First-principles data

crystal & space group & case & method & result \\
\hline
Sn₂CuAuNi₄ & R3̄m & - & DFT (LDA) & average DOS within approximately ±0.4 eV of the Fermi level 0.542 states/eV per atom \\
SnGe5Si2 & P3m1 & neutral Ge vacancy (site 2 of 5), 32-atom cell & DFT-PBE & average DOS within approximately ±0.4 eV of the Fermi level 0.072 states/eV per atom \\
PdCo₃ & Pmm2 & substitutional indium on the palladium site (In_Pd), site fraction 1/8 & DFT-r2SCAN & average DOS within approximately ±0.4 eV of the Fermi level 0.742 states/eV per atom; degree of spin polarisation around EF -65.07 %; total spin moment ms of the cell 45.49 μ_B; max. atomic spin moment ms 2.006 μ_B \\
stannite-type SnFeCu₂Se₄ & - & - & DFT-PBEsol & average DOS within approximately ±0.4 eV of the Fermi level 0.413 states/eV per atom; max. atomic spin moment ms 2.905 μ_B \\